{"compound": "Ti3GeO8", "space_group": "No. 10", "method": "DFT-HSE06", "calculated band gap [eV]": 3.19}
{"compound": "InGa2N3", "space_group": "No. 36", "method": "DFT-HSE06", "calculated band gap [eV]": 2.19}
{"compound": "BaTe3O7", "space_group": "P21/c", "method": "DD-RSH-CAM with spin-orbit coupling", "calculated band gap [eV]": 5.48}
{"compound": "BiAs3Te6", "space_group": "No. 160", "method": "HSE06+D3", "remark": "without spin-orbit coupling", "calculated band gap [eV]": 0.41}
{"compound": "BiMg2O4", "space_group": "No. 12", "method": "DFT-HSE06", "calculated band gap [eV]": 0.48}
{"compound": "Li2SbF5", "space_group": "No. 8", "method": "DFT-HSE06", "calculated band gap [eV]": 6.48}
{"compound": "Al2Se3", "space_group": "Cc", "system": "start: r²SCAN", "experimental value": "band gap = 3.1 eV (α, monoclinic)", "method": "GW (G₀W₀@r2SCAN)", "calculated band gap [eV]": 3.56}
{"compound": "MgHgCd2S4", "space_group": "I-42m", "method": "DFT-HSE06", "calculated band gap [eV]": 2.21}